Calculations on a substitutional gallium impurity at the platinum site in γ′-Pt₃Al (1/24 substitution) with DFT-HSE06 (remark: doubtful: it includes the strain energy of another functional's geometry) yield a substitution energy of -1.25 eV. With DFT-PBEsol, we obtain for a substitutional lead impurity at the titanium site in SrTiF₅ [No. 15] (1/4 substitution) a substitution energy of 2.39 eV. Calculations on Sb substituting for Se (site 2 of 5) in Nb2Mo2S3Se5 [P3m1] (1 in 15) with DFT-HSE06 (remark: doubtful: it includes the strain energy of another functional's geometry) yield a substitution energy of 2.07 eV. Calculations on Br substituting for O (next to 3 Ga) in InGaZnO4 [R3m] (1 in 28) with DFT-HSE06 (remark: doubtful: it includes the strain energy of another functional's geometry) yield a substitution energy of 6.34 eV. With DFT-r2SCAN, we obtain for a substitutional mercury impurity at the indium site in NbMn₄In [No. 216] (1/4 substitution) (remark: doubtful) a substitution energy of 1.26 eV. With BEEF-vdW, we obtain for Na substituting for Ru in Ru2B3 [P63/mmc] (1 in 16) (remark: doubtful: it includes the strain energy of another functional's geometry) a substitution energy of 5.04 eV. Calculations on a substitutional antimony impurity at the zinc site (site 4 of 5) in MgHg₂Zn₅S₈ [No. 156] (1/15 substitution) with DFT-r2SCAN yield a substitution energy of 3.36 eV. With rMS-RPBEl, we obtain for a substitutional zinc impurity at the aluminum site (next to 3 P and 1 Sb) in Al₅PAsSb₃ [No. 160] (1/20 substitution) (remark: doubtful: it includes the strain energy of another functional's geometry) a substitution energy of 0.78 eV. Calculations on a substitutional antimony impurity at the phosphorus site (7-fold site) in Sc₃P₂ [No. 62] (1/16 substitution) with DFT-HSE06 (remark: doubtful: it includes the strain energy of another functional's geometry) yield a substitution energy of 1.77 eV. Calculations on a substitutional arsenic impurity at the selenium site (site 4 of 5) in HfPt₃Se₅Te₃ [No. 156] (1/15 substitution) with DFT-r2SCAN (remark: doubtful: it includes the strain energy of another functional's geometry) yield a substitution energy of 0.20 eV. Calculations on a substitutional zirconium impurity at the hafnium site (site 3 of 3) in Hf₃Ti₃C₂N₄ [No. 156] (1/12 substitution) with MS0 (remark: doubtful: it includes the strain energy of another functional's geometry) yield a substitution energy of 0.17 eV. Calculations on a substitutional bismuth impurity at the lead site (site 4 of 7) in Pb₇S₃SeTe₃ [No. 8] (1/21 substitution) with DFT-r2SCAN yield a substitution energy of 1.34 eV. Calculations on a substitutional gallium impurity at the tin site in TiSnSe₄ [No. 164] (1/8 substitution) with rVV10 yield a substitution energy of 0.17 eV. Calculations on Cu substituting for Ag (site 1 of 2) in PtAg3 [I4/mmm] (1 in 24) with DFT-PBEsol yield a substitution energy of 0.17 eV. Calculations on Bi substituting for Si in α-quartz SiO2 [P3221] (1 in 9) with revTPSS (remark: doubtful: it includes the strain energy of another functional's geometry) yield a substitution energy of 7.25 eV. Calculations on a substitutional sodium impurity at the zirconium site in ZrIrPt₂ [No. 123] (1/8 substitution) with r²SCAN+SOC yield a substitution energy of 3.90 eV. Calculations on Pd substituting for Pt (next to 4 Al, 4 Ni and 4 Pt) in Pt4Ni3Al2 [C2/m] (1 in 16) with DFT-HSE06 yield a substitution energy of 0.11 eV. Calculations on a substitutional sulfur impurity at the oxygen site in Ba₂LaTaO₆ [No. 148] (1/18 substitution) with DFT-HSE06 (remark: doubtful) yield a substitution energy of 2.56 eV. Calculations on a substitutional phosphorus impurity at the zinc site in ZnGeO₃ [No. 62] (1/8 substitution) with DFT-r2SCAN yield a substitution energy of 3.66 eV. Calculations on a substitutional lead impurity at the mercury site in beta-HgS [No. 216] (1/16 substitution) with OFR2 (remark: doubtful: it includes the strain energy of another functional's geometry) yield a substitution energy of -0.25 eV. Calculations on Co substituting for Ni in MnNiZn6 [P4/mmm] (1 in 4) with DFT-PBEsol yield a substitution energy of 0.37 eV. Calculations on a substitutional nitrogen impurity at the carbon site in YRu₂Zn₂C [No. 123] (1/4 substitution) with MACE-MPA-0 (machine-learned potential) yield a substitution energy of -0.48 eV. Calculations on a substitutional iron impurity at the cobalt site (12-fold site) in Co₄N [No. 221] (1/32 substitution) with SevenNet-0 (machine-learned potential) yield a substitution energy of -0.54 eV. Calculations on Ag substituting for Rh in Ca2RhNiGe2 [P-4m2] (1 in 4) with DFT-HSE06 (remark: doubtful: it includes the strain energy of another functional's geometry) yield a substitution energy of 1.46 eV. With DFT-PBEsol, we obtain for a substitutional antimony impurity at the indium site in Pd₃In [No. 221] (1/8 substitution) a substitution energy of -0.20 eV. With DFT-HSE06, we obtain for Se substituting for Bi (site 3 of 4) in MgBi4O8 [P1] (1 in 8) (remark: doubtful: it includes the strain energy of another functional's geometry) a substitution energy of 0.53 eV. Calculations on Fe substituting for Co in CaCo2In9 [P6/mmm] (1 in 6) with DFT-HSE06 yield a substitution energy of 1.37 eV. With DFT-r2SCAN, we obtain for Mo substituting for P in monazite-type BiPO4 [P21/c] (1 in 4) a substitution energy of 2.66 eV. Calculations on O substituting for N (4-fold site) in Li3H3N2 [Pm] (1 in 8) with MACE-MPA-0 (machine-learned potential) yield a substitution energy of -1.12 eV. Calculations on a substitutional hafnium impurity at the calcium site (15-fold site) in Ca₃Cu₈Ga₃ [No. 2] (1/6 substitution) with DFT-HSE06 yield a substitution energy of -0.06 eV. With PET-OMAD-S (machine-learned potential), we obtain for a substitutional bismuth impurity at the indium site in alpha′-Ag₃In (1/8 substitution) a substitution energy of 0.54 eV. Calculations on Zr substituting for W (next to 9 Al and 3 Cu) in W2AgCuAl8 [P312] (1 in 6) with r²SCAN+SOC yield a substitution energy of -0.56 eV.